reactant complex (RC) for the ligand-exchange reaction SiH3I + AlH3 → SiH4 + AlH2I in the gas phase, multiplicity = 1 / ωB97X-D3(BJ) / Al–I separation for the bond created by the reaction 2.82 angstrom / Mayer bond order of the new Al–I bond made by the reaction 0.36